LaTi2TaO8 (I-4m2) by DFT (PBE) => elastic stiffness c13 111.2 GPa, elastic stiffness c33 359.4 GPa, elastic stiffness c44 32.98 GPa, isotropic Poisson ratio (VRH) 0.359, aggregate compressional wave velocity V$_{P}$ 6.530 km/s, shear sound speed (polycrystalline) 3.061 km/s